Calculated properties

With r²SCAN+rVV10, we obtain for the short-circuited Cr/PbZr$_{0.5}$Ti$_{0.5}$O$_{3}$/Cr heterostructure (tetragonal P4mm film, all layers (001)-oriented) (17 cation planes thick, ending in (Zr,Ti)O2, ordered alloy, bcc Cr strained to fit the film, abrupt single-domain model, planes counted from the interface that the polarization points away from) (remark: not checked against measurements) a LDOS at E$_{F}$ (cation plane 13) of 0.0042 per eV per cation, a LDOS at E$_{F}$ (cation plane 14) of 0.0049 per eV per cation, a LDOS at E$_{F}$ (cation plane 15) of 0.062 per eV per cation, a LDOS at E$_{F}$ (cation plane 16) of 0.086 per eV per cation and a LDOS at E$_{F}$ (cation plane 17) of 0.33 per eV per cation. Calculations on the short-circuited Au/KNbO$_{3}$/Au heterostructure (tetragonal P4mm film, all layers (001)-oriented) (16 cation planes terminated by NbO$_{2}$ (bottom) and KO (top), fcc Au strained to the film's in-plane lattice, abrupt, single domain, up-polarized state reached by spontaneous back-switching from down, planes numbered from the bottom electrode) with r²SCAN+rVV10 (remark: not checked against measurements) yield a LDOS at E$_{F}$ (cation plane 13) of 0.0010 per eV per cation, a LDOS at E$_{F}$ (cation plane 14) of 3.9e-05 per eV per cation, a LDOS at E$_{F}$ (cation plane 15) of 0.012 per eV per cation and a LDOS at E$_{F}$ (cation plane 16) of 0.014 per eV per cation. With r²SCAN+rVV10, we obtain for the short-circuited Pd/PbZr$_{0.5}$Ti$_{0.5}$O$_{3}$/Pd heterostructure (tetragonal P4mm film, all layers (001)-oriented) (17 cation planes thick, ending in (Zr,Ti)O2, ordered alloy, fcc Pd strained to fit the film, abrupt single-domain model, planes counted from the interface that the polarization points away from) (remark: not checked against measurements) a LDOS at E$_{F}$ (cation plane 13) of 0.00025 per eV per cation, a LDOS at E$_{F}$ (cation plane 14) of 0.00082 per eV per cation, a LDOS at E$_{F}$ (cation plane 15) of 0.010 per eV per cation, a LDOS at E$_{F}$ (cation plane 16) of 0.022 per eV per cation and a LDOS at E$_{F}$ (cation plane 17) of 0.11 per eV per cation.